Calculated properties

MoSSe (space group Pnma, No. 62), freestanding sheet, 2 monolayers | r2SCAN+D3(BJ) | ⟨dNN⟩: 2.440 Å | separation of the outermost nuclei along the surface normal: 9.843 Å | mean interlayer distance: 6.428 Å
ZrSiSe (space group P4/nmm, No. 129), (100) face, 7.2 Å thin film | DFT-r2SCAN | ⟨dNN⟩: 2.613 Å | film thickness (nucleus to nucleus): 6.008 Å | shortest nearest-neighbor distance: 2.448 Å
orthorhombic PdGe, (010) face, 5.4 Å thin film | DFT-PBEsol | ⟨dNN⟩: 2.456 Å | film thickness (nucleus to nucleus): 3.406 Å | shortest nearest-neighbor distance: 2.451 Å
MgHgS2 (space group R3m, No. 160), (11-20) face, 6.2 Å thin film | DFT-PBE | ⟨dNN⟩: 2.433 Å | film thickness (nucleus to nucleus): 4.553 Å | shortest nearest-neighbor distance: 2.394 Å
ReMoS2Se2 (space group C2/m, No. 12), freestanding sheet, 2 monolayers | PBE+D3(BJ) | ⟨dNN⟩: 2.428 Å | separation of the outermost nuclei along the surface normal: 9.670 Å | mean interlayer distance: 6.327 Å
Nb3S4 (space group P63/m), (0001) surface, 6.7 Å film | DFT-r2SCAN | ⟨dNN⟩: 2.401 Å | film thickness (nucleus to nucleus): 5.941 Å | shortest nearest-neighbor distance: 2.303 Å
SnSiO4 (space group P-421m, No. 113), (001) face, 11.9 Å thin film | DFT-PBEsol | ⟨dNN⟩: 1.852 Å | film thickness (nucleus to nucleus): 10.33 Å | shortest nearest-neighbor distance: 1.766 Å
AlGaMgO4 (space group R3m), (11-20) surface, 4.8 Å film | DFT-PBE | ⟨dNN⟩: 1.842 Å | film thickness (nucleus to nucleus): 4.689 Å | shortest nearest-neighbor distance: 1.734 Å
Tl (space group P63/mmc, No. 194), (11-20) face, 5.2 Å thin film | DFT-PBEsol | ⟨dNN⟩: 3.343 Å | film thickness (nucleus to nucleus): 3.423 Å | shortest nearest-neighbor distance: 3.326 Å
Sc2YN3 (space group P-3m1, No. 164), (10-10) face, 5.6 Å thin film | DFT-PBEsol | ⟨dNN⟩: 2.021 Å | film thickness (nucleus to nucleus): 4.153 Å | shortest nearest-neighbor distance: 1.977 Å
K2HgAs (space group P63/mmc, No. 194), (10-10) face, 13.5 Å thin film | DFT-PBEsol | ⟨dNN⟩: 3.057 Å | film thickness (nucleus to nucleus): 12.19 Å | shortest nearest-neighbor distance: 2.670 Å
NiB (space group Cmcm), (001) surface, 8.9 Å film | DFT-PBE | ⟨dNN⟩: 1.937 Å | film thickness (nucleus to nucleus): 7.327 Å | shortest nearest-neighbor distance: 1.779 Å
WPt (space group Pmma), (001) surface, 5.0 Å film | DFT-PBE | ⟨dNN⟩: 2.731 Å | film thickness (nucleus to nucleus): 3.038 Å | shortest nearest-neighbor distance: 2.731 Å
InGaSeTe (space group R3m, No. 160), freestanding sheet, 1L | PBE+D3(BJ) | ⟨dNN⟩: 2.635 Å | separation of the outermost nuclei along the surface normal: 5.241 Å | lattice parameter a: 4.030 Å
CdO (space group Fm-3m), (001) surface, 7.1 Å film | DFT-PBEsol | ⟨dNN⟩: 2.335 Å | film thickness (nucleus to nucleus): 4.691 Å | shortest nearest-neighbor distance: 2.326 Å
BaSrCl4 (space group P4/mmm, No. 123), (101) face, 4.1 Å thin film | DFT-PBEsol | ⟨dNN⟩: 3.035 Å | film thickness (nucleus to nucleus): 2.213 Å | shortest nearest-neighbor distance: 2.993 Å
face-centered cubic Ru, (001) face, 20.7 Å thin film | DFT-PBEsol | ⟨dNN⟩: 2.620 Å | film thickness (nucleus to nucleus): 18.67 Å | shortest nearest-neighbor distance: 2.578 Å
YMn2GeC (space group Cmcm, No. 63), (100) face, 7.4 Å thin film | DFT-PBEsol | ⟨dNN⟩: 2.051 Å | film thickness (nucleus to nucleus): 5.758 Å | shortest nearest-neighbor distance: 1.782 Å
orthorhombic BaCl2, (010) face, 7.1 Å thin film | DFT-PBE | ⟨dNN⟩: 3.032 Å | film thickness (nucleus to nucleus): 6.884 Å | shortest nearest-neighbor distance: 2.964 Å
Hf2ZrCN2 (space group P-3m1, No. 164), (10-10) face, 8.4 Å thin film | DFT-PBE | ⟨dNN⟩: 2.140 Å | film thickness (nucleus to nucleus): 7.084 Å | shortest nearest-neighbor distance: 2.030 Å
Hf2N2O (space group C2/m, No. 12), (100) face, 17.8 Å thin film | DFT-PBEsol | ⟨dNN⟩: 2.091 Å | film thickness (nucleus to nucleus): 16.34 Å | shortest nearest-neighbor distance: 1.967 Å
TlBiTe2 (space group R-3m, No. 166), (10-10) face, 6.6 Å thin film | DFT-PBE | ⟨dNN⟩: 3.077 Å | film thickness (nucleus to nucleus): 7.622 Å | shortest nearest-neighbor distance: 2.812 Å
rhombohedral CdSnO3, (0001) face, 20.0 Å thin film | DFT-PBEsol | ⟨dNN⟩: 2.091 Å | film thickness (nucleus to nucleus): 17.96 Å | shortest nearest-neighbor distance: 2.044 Å
KI, (001) film, about 11 Å thick, with Cs for the outermost K | DFT-PBE | ⟨dNN⟩: 3.598 Å | separation of the outermost nuclei along the surface normal: 7.744 Å | distance from a substituent to the closest unsubstituted atom of the slab: 3.599 Å